r2SCAN run on pyrolusite (manganese dioxide) finished: E_f = -2.0 eV/atom; vs experimental value: formation enthalpy = -1.795 eV/atom (pyrolusite, 298 K)
r2SCAN run on Ta4BeAl [P4/mcc], (332) surface finished: surface energy = 2.9 J/m^2